DFT results

β-Si3N4(0001) slab terminated by 6.0 NH2 and 6.0 NH per square nanometer of surface, surface N atom (bonded to 2 H and Si, and to Hf of the adsorbate; donating an H bond to N; level with the adsorbate-free surface's top heavy atom) beside intact adsorbed Hf(OMe)4, θ = 0.67 nm⁻² | HSE06 ΔSCF on r2SCAN+rVV10 geometries (remark: its lab check passed, but had no case like this) | N 1s binding energy (referenced to the vacuum level of the adsorbate-free surface, calibrated to one measured line) 402.52 eV | ΔBE(N 1s) vs. the substrate peak 2.08 eV